According to DFT (PBEsol), GaAs strained by +0% and capped with GaInP₂, cation layer first has an absolute barrier strain of 0.0353 %. According to DFT (PBEsol), CdS on GaAs at +0% strain, anion first has an absolute barrier strain of 2.82 %.